Crystal & Symmetry & Case & Functional & Energy per atom referenced to the Cm-ordered phase with 14% unlike pairs [meV/atom] \\
\hline
Pb2Sn2HgS5 & Cm & Cm order with 50% unlike pairs & GGA-PBEsol & -1.122 \\